Simulation summary

When FeRh₄Si₂(0001) surface (space group No. 166) (slab thickness = 19.9 Å) is calculated with SOGGA, the net magnetic moment μ is 0.61 μB/atom.

We ran r2SCAN on CrIr₂Rh(010) surface (space group No. 40) (slab thickness = 9.3 Å) and found that its net magnetic moment μ is 0.44 μB/atom.

When SrCoSeO₆(11-20) surface (space group No. 149) (slab thickness = 4.9 Å) is calculated with r2SCAN+rVV10, the net magnetic moment μ is 0.33 μB/atom.

When LiCrGe₂O₆(010) surface (space group No. 15) (slab thickness = 8.5 Å) is calculated with PBEsol+U, the net magnetic moment μ is 0.30 μB/atom.

When a two-dimensional (2D) nanosheet of NiRe₂O₈ (space group No. 164) (1-layer-thick film) is calculated with HISS, the net magnetic moment μ is 0.18 μB/atom.

We ran PBEsol+SOC on Ca₃FeN₃(001) surface (space group No. 63) (slab thickness = 5.0 Å) and found that its net magnetic moment μ is 0.42 μB/atom.

When the (010) surface of Sc6IrCo5 (space group Cmmm) (13.1 Å film) is calculated with HSE06, the net magnetic moment μ is 0.20 μB/atom.

We ran r2SCAN on Pt₂Co₄NiIr₃Al₁₀ (space group No. 8) and found that its net magnetic moment μ is 0.23 μB/atom.

When BaSrCrO₄(010) surface (space group No. 11) (slab thickness = 5.8 Å) is calculated with PBEsol, the net magnetic moment μ is 0.29 μB/atom.

When Fe₄Rh₅Zn(110) surface (space group No. 123) (slab thickness = 4.2 Å) is calculated with r2SCAN, the net magnetic moment μ is 1.80 μB/atom.

We ran PBEsol+SOC on Sr₂Ru₃O₈ (space group No. 12) and found that its net magnetic moment μ is 0.09 μB/atom.

We ran PBEsol on Ni₇Li₅ (space group No. 25) and found that its net magnetic moment μ is 0.17 μB/atom.

When MnSnSe₄ (space group No. 12) is calculated with rVV10, the net magnetic moment μ is 0.45 μB/atom.

When CoPdNi₃ (space group No. 8) is calculated with HISS, the net magnetic moment μ is 0.98 μB/atom.

When NiAu₂(001) surface (space group No. 12) (slab thickness = 13.4 Å) is calculated with LDA, the net magnetic moment μ is 0.09 μB/atom.

We ran PBEsol on double perovskite MgLa₂IrO₆(010) surface (slab thickness = 5.6 Å) and found that its net magnetic moment μ is 0.10 μB/atom.

When Pd4Ni5 (space group I4/mmm) is calculated with HSE06, the net magnetic moment μ is 0.58 μB/atom.

When Co₂Pt₂Cu (space group No. 44) is calculated with HSE06, the net magnetic moment μ is 0.92 μB/atom.

We ran r2SCAN on MnHfF₆(10-10) surface (space group No. 148) (slab thickness = 8.3 Å) and found that its net magnetic moment μ is 0.62 μB/atom.

When a two-dimensional (2D) nanosheet of MnTa₂S₆ (space group No. 12) (2-layer) is calculated with rVV10, the net magnetic moment μ is 0.12 μB/atom.

When the (100) surface of Mn2CrGeN (space group I4/mcm) (7.8 Å film) is calculated with HSE06, the net magnetic moment μ is 1.55 μB/atom.

We ran PBEsol on PdNi2 (space group Immm) and found that its net magnetic moment μ is 0.57 μB/atom.

We ran LDA on a two-dimensional (2D) nanosheet of CrSCl (space group No. 156) (3-layer) and found that its net magnetic moment μ is 1.00 μB/atom.

When tetragonal Heusler FeRh₂Sn is calculated with PBEsol+SOC, the net magnetic moment μ is 0.95 μB/atom. Experimentally, it has a saturation moment per atom of 0.925 μB (tetragonally distorted Heusler, 4.2 K).

We ran PBEsol+SOC on CsErS2 (space group R-3m) and found that its net magnetic moment μ is 0.72 μB/atom.

We ran r2SCAN on CoPt (space group P-1) and found that its net magnetic moment μ is 1.21 μB/atom. Measurements on CoPt (CuAu type, P4/mmm) find a saturation moment per atom of 1 μB (0 K, ordered state).

We ran vdW-DF-cx on a (110) film of BaVS3 (about 11 Å thick) and found that its net magnetic moment μ is 0.09 μB/atom.

When VWO₅ (space group No. 1) is calculated with HSE12, the net magnetic moment μ is 0.14 μB/atom.

We ran MS-PBEl on Co₂P₂O₇(010) surface (space group No. 14) (slab thickness = 14.5 Å) (remark: not the ground state) and found that its net magnetic moment μ is 0.55 μB/atom.

We ran PBEsol on a (100) film of Pt2Pd2Sn (about 9 Å thick ({100} on the underlying tetragonal axes), with Ni for the outermost Pd) and found that its net magnetic moment μ is 0.09 μB/atom.

We ran r2SCAN+rVV10 on Rb₂AgNiF₆ (space group No. 225) and found that its net magnetic moment μ is 0.10 μB/atom.

When Li₃OsO₄(010) surface (space group No. 12) (slab thickness = 4.3 Å) is calculated with PBEsol (remark: not the ground state), the net magnetic moment μ is 0.21 μB/atom.